Calculated properties

r²SCAN gives a Ga atom (bonded to 4 O at 1.79 to 1.91 Å) in amorphous Ga2O3 (defect-free, quenched sample 6) (remark: such values missed their lab check; a learned potential made the glass; the sign means little, as η is near 1) a gallium-71 quadrupolar coupling C_Q of -19.8 MHz and an asymmetry parameter of the nuclear quadrupole interaction of 0.92. HSE06 on r2SCAN geometries predicts that a Ga atom (bonded to 4 O at 1.83 to 1.86 Å) (the highest in coupling of 3 such) in amorphous In-Ga mixed oxide with a molar In-to-Ga ratio of 1:5 (quenched, defect-free, sample ID 3) (remark: such values missed their lab check; a learned potential made the glass) has a gallium-71 quadrupolar coupling C_Q of 14.2 MHz.